With r²SCAN, we obtain for iridium (space group Fm-3m) a lattice parameter a of 3.843 Å.
Calculations on layered hexagonal ZnO alloyed with Mg (33.3% of the cation sublattice), flat layers imposed (lattice-matched in plane to wurtzite (0001), biaxially strained by +2%, one SQS supercell (Zn32Mg16O48)) with LDA (remark: not checked against measurements) yield a lattice parameter a of 3.269 Å and a c-axis lattice constant of 4.519 Å.